| formula | symmetry | system | functional | result |
|---|---|---|---|---|
| W3PtS2Se6 | P3m1 | +4.5% shear strain between [1-100] and [0001] | r²SCAN | density of electronic states g(E) within roughly 0.4 eV on either side of the Fermi level 0.216 states/eV per atom |
| LuAuSn intermetallic | P63mc, No. 186 | - | PBEsol | electronic DOS g(EF) 0.147 states/eV per atom |
| Cu2NiWO6 | R3 | - | PET-OMat-S (machine-learned potential) | lowest optical phonon frequency at Γ (imaginary shown as negative) -83.58 cm^-1 |
| MgZnO2 | Cm | Cm order with 44% unlike pairs | WC | atomic volume 12.0 A^3/atom |